| Compound | Symmetry | Case | Functional | Formation energy [eV/atom] | observed |
|---|---|---|---|---|---|
| Rh<sub>2</sub>Ge | #62 | - | r2SCAN meta-GGA | -0.47 | - |
| Ca2Pd2Ge | C2/c | - | r2SCAN meta-GGA | -0.80 | - |
| NaLa3Te4 | I4/mmm | - | r2SCAN+rVV10 | -1.75 | - |
| Ti<sub>3</sub>GeO<sub>8</sub> | #65 | - | r2SCAN+rVV10 | -2.98 | - |
| CsCl-type CoGa | - | - | OFR2 | -0.26 | formation enthalpy = -71 kJ/mol (B2) |
| YTi<sub>2</sub>N<sub>3</sub> | #164 | - | r2SCAN meta-GGA | -1.82 | - |
| Sc<sub>2</sub>TeSe<sub>2</sub> | #70 | - | r2SCAN+rVV10 | -1.78 | - |
| CaFe<sub>6</sub>Ga<sub>6</sub> | #71 | - | r2SCAN meta-GGA | -0.20 | - |
| Cd<sub>2</sub>TeO<sub>5</sub> | #15 | - | PBE0 | -1.10 | - |
| Zr<sub>3</sub>RhO | #63 | - | r2SCAN+rVV10 | -1.57 | - |
| Na<sub>3</sub>ScBr<sub>6</sub> | #14 | - | HSE06 hybrid DFT | -1.79 | - |
| Al<sub>2</sub>Ge<sub>2</sub>O<sub>7</sub> | #15 | - | DFT (PBEsol) | -2.31 | - |
| Tb<sub>2</sub>Ni<sub>3</sub>Si<sub>5</sub> | #72 | - | r2SCAN meta-GGA | -0.82 | - |
| CsDyZnTe<sub>3</sub> | #63 | - | r2SCAN+rVV10 | -1.31 | - |
| Y<sub>3</sub>Ag<sub>2</sub> | #127 | NM calculation | r2SCAN+rVV10 | -0.20 | - |
| potassium tetrachromate | #7 | - | r2SCAN+U | -1.75 | - |